Simulation summary

compound  space group  case  theory  remark  result
water-solvated [Ta(C7H3NO4)(OH)3(H2O)] complex  -  pentagonal bipyramidal, singlet, ligand bound by 2 carboxyl O and 1 ring N; ligand, in any protonation state: dipicolinate  B3LYP-D4/C-PCM with no outer waters  -  harmonic wavenumber of the highest-frequency mode 3825 cm-1
SiC  P63mc  4H polytype, in shear on (0001) along [1-100], other stresses relaxed  r2SCAN  -  small-strain shear modulus 173 GPa
cyclo-C(CCH3)CCCHCH/NiSi(111) (Ni/Si termination)  -  -  r2SCAN+rVV10//rev-vdW-DF2  the same calculation in rev-vdW-DF2 missed its lab check  E_f (vs. CH4(g), H2(g)) 7.95 eV
gas-phase dissociation ZnMe(nBu)⁺ → ZnMe⁺ + nBu  -  -  ωB97M-V//ωB97X-D3(BJ)  not checked against measurements  0 K dissociation energy 1.88 eV
anatase TiO2  No. 141  O-site Se  DD-RSH-CAM  a further charge may be stable  highest stable charge q 6 e; lowest stable defect charge state 0.00 e
amorphous Si3N4 with surface concentrations [F] = 4.3 nm⁻² and [NH] = 4.3 nm⁻²  -  etch step (*N)2SiF2 + CHF3(g) → (*N)SiF3 + *N(CHF2) (CHF3 breaking the Si-N back bond; once the site has reacted with 1 HF), cleavage of the 1.72 Å bond of the Si initially coordinated by F at 1.58 and 1.58 Å and N at 1.72 and 1.74 Å, cell area 1.16 nm²  RPBE//r2SCAN+rVV10  r2SCAN+rVV10 missed its lab check on barriers; its edge-sharing tetrahedra may be unusually reactive; one patch of a glass that a learned potential made; one site of one small amorphous model; the surface is metastable, as it has a lower form  activation energy from the adsorbed state 3.14 eV; transition-state energy relative to the separated reactants 3.18 eV; reverse activation energy 3.16 eV; overall reaction barrier, taken as the greatest climb from any state to one after it 3.18 eV
o-Hf0.5Zr0.5O2(100)/a-SiO2 heterostructure  -  O atom (bonded to 3 Si at 1.80 to 1.86 Å; 4.7 Å from the defect's centre; 4.7 Å into the amorphous SiO2 from the interface) at an O vacancy (charge +2; 4.6 Å into the amorphous SiO2 from the interface) in a stack  PBEsol ΔSCF on HSE06 geometries  atoms' shifts narrowly missed their lab check; one small model of the interface; the alloy is an ordered stand-in; atoms move off their sites; not converged with the cell's size  O 1s core-level shift relative to the same atom in the defect-free structure 2.54 eV; O 1s core-level shift in the initial-state approximation, with respect to the same atom in the absence of the defect 3.00 eV
Cu  Fm-3m  jump of one solute Nb atom into a neighboring Cu vacancy, 2.53 Å jump with fractional vector 0, 0.5, 0.5  r2SCAN  not checked against measurements; may depend on the cell's size  saddle-point energy relative to the initial state 0.38 eV